- clean TiN(100) surface, ordered monolayer of the phosphonic acid C6H6F9O3P (R-PO(OH)2 → RPO3H* + ½ H2, R = 1H,1H,2H,2H-perfluorohexyl), surface density 3.2 molecules per nm², 2 in each cell: rev-vdW-DF2 (remark: not checked against measurements) reaction energy per molecule (from the uncoated surface and the gas, negative if favourable) -3.42 eV, reaction energy per area (from the uncoated surface and the gas, negative if favourable) -10.9 eV/nm², work function of the uncoated surface 3.19 eV
- uncoated hexagonal La2O3 (0001), ordered monolayer of the thiol C6H6S (R-SH → RS* + H*, R = phenyl, H* on a surface anion), surface density 4.99 molecules per nm², 2 in each cell: optB88-vdW on rev-vdW-DF2 geometries (remark: not checked against measurements; includes a rearrangement of the surface) reaction energy per molecule (from the uncoated surface and the gas, negative if favourable) -1.46 eV
- unmodified nickel (111), ordered monolayer of the amine C10H6F17N (R-NH2 → RNH2*, R = 1H,1H,2H,2H-perfluorodecyl), surface density 2.4 molecules per nm², 1 in each cell: rev-vdW-DF2 (remark: not checked against measurements) reaction energy per molecule (from the uncoated surface and the gas, negative if favourable) -1.81 eV, reaction energy per area (from the uncoated surface and the gas, negative if favourable) -4.3 eV/nm², work function of the uncoated surface 5.37 eV
- bare TiC(100), ordered monolayer of the carboxylic acid C9H18O2 (R-COOH → RCOO* + ½ H2, R = octyl), 3.57 molecules per nm², 1 per cell: optB88-vdW on rev-vdW-DF2 geometries (remark: not checked against measurements) reaction energy per molecule (from the uncoated surface and the gas, negative if favourable) -2.05 eV
- pristine (110) surface of rutile GeO2, ordered monolayer of the phosphonic acid C6H7O3P (R-PO(OH)2 → RPO3H* + H*, R = phenyl, H* on a surface anion), surface density 2.8 molecules per nm², 1 in each cell: BEEF-vdW on rev-vdW-DF2 geometries (remark: not checked against measurements; sensitive to the slab's thickness) reaction energy per molecule (from the uncoated surface and the gas, negative if favourable) -2.51 eV
- bare Ti(0001), ordered monolayer of the thiol C6H6S (R-SH → RS* + ½ H2, R = phenyl), 3.37 molecules per nm², 1 per cell: r2SCAN+rVV10 on rev-vdW-DF2 geometries (remark: not checked against measurements; r2SCAN+rVV10's magnetism here may be an artefact; a ring has leant over, and binds through its carbons; without spin, though the layer may be magnetic) reaction energy per molecule (from the uncoated surface and the gas, negative if favourable) -4.03 eV
- clean (-111) surface of monoclinic HfO2, ordered monolayer of the carboxylic acid C7H5F9O2 (R-COOH → RCOO* + H*, R = 1H,1H,2H,2H-perfluorohexyl, H* on a surface anion), surface density 3.44 molecules per nm², 3 in each cell: optB88-vdW on rev-vdW-DF2 geometries (remark: not checked against measurements) reaction energy per molecule (from the uncoated surface and the gas, negative if favourable) -3.03 eV
- α-quartz SiO2(0001) with 9.7 geminal silanols per nm², ordered monolayer of the aminosilane C10H12F5NSi (O-H* + R-SiMe2(NMe2) → O-SiMe2R* + HNMe2, R = pentafluorophenyl), 1.95 molecules per nm², 2 per cell: BEEF-vdW on rev-vdW-DF2 geometries (remark: not checked against measurements) reaction energy per molecule (from the uncoated surface and the gas, negative if favourable) -0.80 eV
- bare NiAl(110), ordered monolayer of the alcohol C8H18O (R-OH → RO* + ½ H2, R = octyl), 3.46 molecules per nm², 2 per cell: r2SCAN+rVV10 on rev-vdW-DF2 geometries (remark: not checked against measurements) reaction energy per molecule (from the uncoated surface and the gas, negative if favourable) -1.44 eV, work function of the uncoated surface 4.86 eV
- pristine (110) surface of rutile TiO2, ordered monolayer of the carboxylic acid C8H8O2 (R-COOH → RCOO* + H*, R = benzyl, H* on a surface anion), surface density 2.61 molecules per nm², 1 in each cell: BEEF-vdW on rev-vdW-DF2 geometries (remark: not checked against measurements; sensitive to the slab's thickness) reaction energy per molecule (from the uncoated surface and the gas, negative if favourable) -1.61 eV
- bare Al(111), ordered monolayer of the thiol C11H25NS (R-SH → RS* + ½ H2, R = 11-aminoundecyl), 4.84 molecules per nm², 1 per cell: r2SCAN+rVV10 on rev-vdW-DF2 geometries (remark: not checked against measurements; a thicker slab binds a little more weakly) reaction energy per molecule (from the uncoated surface and the gas, negative if favourable) -2.04 eV
- bare β-Mo2N-type tetragonal W2N(001), ordered monolayer of the phosphonic acid C18H39O3P (R-PO(OH)2 → RPO3H* + ½ H2, R = octadecyl), surface density 3.64 molecules per nm², 2 in each cell: r2SCAN+rVV10 on rev-vdW-DF2 geometries (remark: not checked against measurements; the uncoated surface has a lower, rebuilt form) reaction energy per molecule (from the uncoated surface and the gas, negative if favourable) -5.28 eV
- unmodified silver (111), ordered monolayer of the thiol C12H23F3S (R-SH → RS* + ½ H2, R = 12,12,12-trifluorododecyl), surface density 4.63 molecules per nm², 1 in each cell: BEEF-vdW on rev-vdW-DF2 geometries (remark: not checked against measurements; without the metal adatoms that real thiolates bind) reaction energy per molecule (from the uncoated surface and the gas, negative if favourable) -1.09 eV
- bare Ir(111), ordered monolayer of the sulfonic acid C18H38O3S (R-SO3H → RSO3* + ½ H2, R = octadecyl), 5.24 molecules per nm², 1 per cell: r2SCAN+rVV10 on rev-vdW-DF2 geometries (remark: not checked against measurements; a thicker slab probably binds a little more strongly) reaction energy per molecule (from the uncoated surface and the gas, negative if favourable) -2.44 eV
- unmodified copper (100), ordered monolayer of the sulfonic acid C10H5F17O3S (R-SO3H → RSO3* + ½ H2, R = 1H,1H,2H,2H-perfluorodecyl), surface density 2.25 molecules per nm², 1 in each cell: BEEF-vdW on rev-vdW-DF2 geometries (remark: not checked against measurements) reaction energy per molecule (from the uncoated surface and the gas, negative if favourable) -1.67 eV, work function of the uncoated surface 4.73 eV
- clean β-Mo2N(001), ordered monolayer of the thiol C4H10S (R-SH → RS* + ½ H2, R = butyl), surface density 5.54 molecules per nm², 1 in each cell: rev-vdW-DF2 (remark: not checked against measurements; r2SCAN+rVV10's magnetism here may be an artefact; the uncoated surface has a lower, rebuilt form) reaction energy per molecule (from the uncoated surface and the gas, negative if favourable) -2.25 eV, reaction energy per area (from the uncoated surface and the gas, negative if favourable) -12.5 eV/nm²
- clean wurtzite ZnO(10-10), ordered monolayer of the carboxylic acid C12H24O3 (R-COOH → RCOO* + H*, R = 11-hydroxyundecyl, H* on a surface anion), surface density 2.98 molecules per nm², 1 in each cell: r2SCAN+rVV10 on rev-vdW-DF2 geometries (remark: not checked against measurements) reaction energy per molecule (from the uncoated surface and the gas, negative if favourable) -3.45 eV
- unmodified rhodium (111), ordered monolayer of the thiol C11H25NS (R-SH → RS* + ½ H2, R = 11-aminoundecyl), surface density 4.02 molecules per nm², 1 in each cell: r2SCAN+rVV10 on rev-vdW-DF2 geometries (remark: not checked against measurements) reaction energy per molecule (from the uncoated surface and the gas, negative if favourable) -3.18 eV, work function of the uncoated surface 5.24 eV
- clean RuAl(110) surface, ordered monolayer of the phosphonic acid C12H27O3P (R-PO(OH)2 → RPO3H* + ½ H2, R = dodecyl), surface density 3.19 molecules per nm², 2 in each cell: BEEF-vdW on rev-vdW-DF2 geometries (remark: not checked against measurements; r2SCAN+rVV10's magnetism here may be an artefact) reaction energy per molecule (from the uncoated surface and the gas, negative if favourable) -2.36 eV, work function of the uncoated surface 4.91 eV
- bare Pt(111), ordered monolayer of the phosphonic acid C6H2F5O3P (R-PO(OH)2 → RPO3H* + ½ H2, R = pentafluorophenyl), 3 molecules per nm², 1 per cell: r2SCAN+rVV10 on rev-vdW-DF2 geometries (remark: not checked against measurements) reaction energy per molecule (from the uncoated surface and the gas, negative if favourable) -1.29 eV, work function of the uncoated surface 5.84 eV
- bare θ-TaN(0001), ending in Ta, ordered monolayer of the carboxylic acid C5H10O2 (R-COOH → RCOO* + ½ H2, R = butyl), 4.48 molecules per nm², 1 per cell: BEEF-vdW on rev-vdW-DF2 geometries (remark: not checked against measurements; the uncoated surface has a lower, rebuilt form; a carboxylate has bent over, and binds through its carbon too) reaction energy per molecule (from the uncoated surface and the gas, negative if favourable) -2.70 eV
- bare Pd(111), ordered monolayer of the thiol C6H6S (R-SH → RS* + ½ H2, R = phenyl), 3.81 molecules per nm², 2 per cell: optB88-vdW on rev-vdW-DF2 geometries (remark: not checked against measurements; r2SCAN+rVV10's magnetism here may be an artefact) reaction energy per molecule (from the uncoated surface and the gas, negative if favourable) -1.92 eV
- clean β-Ga2O3(010), ordered monolayer of the amine C18H39N (R-NH2 → RNH2*, R = octadecyl), surface density 2.91 molecules per nm², 2 in each cell: BEEF-vdW on rev-vdW-DF2 geometries (remark: not checked against measurements; the uncoated surface has a lower, rebuilt form; includes a rearrangement of the surface) reaction energy per molecule (from the uncoated surface and the gas, negative if favourable) -2.62 eV
- unmodified ruthenium (0001), ordered monolayer of the phosphonic acid C18H39O3P (R-PO(OH)2 → RPO3H* + ½ H2, R = octadecyl), surface density 3.97 molecules per nm², 1 in each cell: rev-vdW-DF2 (remark: not checked against measurements) reaction energy per molecule (from the uncoated surface and the gas, negative if favourable) -3.51 eV, reaction energy per area (from the uncoated surface and the gas, negative if favourable) -13.9 eV/nm², work function of the uncoated surface 5.37 eV
- clean GaN(10-10) surface, ordered monolayer of the thiol C11H24OS (R-SH → RS* + H*, R = 11-hydroxyundecyl, H* on a surface anion), surface density 3.04 molecules per nm², 1 in each cell: r2SCAN+rVV10 on rev-vdW-DF2 geometries (remark: not checked against measurements) reaction energy per molecule (from the uncoated surface and the gas, negative if favourable) -3.86 eV
- bare Au(111), ordered monolayer of the phosphonic acid C7H9O3P (R-PO(OH)2 → RPO3H* + ½ H2, R = benzyl), 3.43 molecules per nm², 1 per cell: BEEF-vdW on rev-vdW-DF2 geometries (remark: not checked against measurements; without the herringbone reconstruction) reaction energy per molecule (from the uncoated surface and the gas, negative if favourable) -0.27 eV, work function of the uncoated surface 5.35 eV
- clean AlN(10-10) surface, ordered monolayer of the sulfonic acid C6H6O3S (R-SO3H → RSO3* + H*, R = phenyl, H* on a surface anion), surface density 2.59 molecules per nm², 2 in each cell: rev-vdW-DF2 (remark: not checked against measurements) reaction energy per molecule (from the uncoated surface and the gas, negative if favourable) -5.11 eV, reaction energy per area (from the uncoated surface and the gas, negative if favourable) -13.2 eV/nm²
- bare WC(0001), ending in W, ordered monolayer of the phosphonic acid C6H7O3P (R-PO(OH)2 → RPO3H* + ½ H2, R = phenyl), 3.9 molecules per nm², 2 per cell: rev-vdW-DF2 (remark: not checked against measurements) reaction energy per molecule (from the uncoated surface and the gas, negative if favourable) -3.11 eV, reaction energy per area (from the uncoated surface and the gas, negative if favourable) -12.1 eV/nm², work function of the uncoated surface 5.12 eV
- pristine (110) surface of rutile SnO2, ordered monolayer of the phosphonic acid C6H2F5O3P (R-PO(OH)2 → RPO3H* + H*, R = pentafluorophenyl, H* on a surface anion), surface density 2.33 molecules per nm², 1 in each cell: r2SCAN+rVV10 on rev-vdW-DF2 geometries (remark: not checked against measurements; sensitive to the slab's thickness; protons moved, so the layer isn't quite the equation's product) reaction energy per molecule (from the uncoated surface and the gas, negative if favourable) -4.57 eV
- bare Nb(110), ordered monolayer of the carboxylic acid C11H5F17O2 (R-COOH → RCOO* + ½ H2, R = 1H,1H,2H,2H-perfluorodecyl), 3.72 molecules per nm², 2 per cell: BEEF-vdW on rev-vdW-DF2 geometries (remark: not checked against measurements; a carboxylate has bent over, and binds through its carbon too) reaction energy per molecule (from the uncoated surface and the gas, negative if favourable) -3.57 eV
- bare (0001) surface of α-Al2O3, ordered monolayer of the carboxylic acid C8H8O2 (R-COOH → RCOO* + H*, R = benzyl, H* on a surface anion), surface density 3.41 molecules per nm², 2 in each cell: BEEF-vdW on rev-vdW-DF2 geometries (remark: not checked against measurements) reaction energy per molecule (from the uncoated surface and the gas, negative if favourable) -2.30 eV
- H-passivated diamond(111) surface, with every outermost C atom capped by one H, ordered monolayer of the alkene C10H20 (C-H* + R-CH=CH2 → C-CH2CH2R*, R = octyl), surface density 5.21 molecules per nm², 2 in each cell: BEEF-vdW on rev-vdW-DF2 geometries (remark: not checked against measurements) reaction energy per molecule (from the uncoated surface and the gas, negative if favourable) -0.43 eV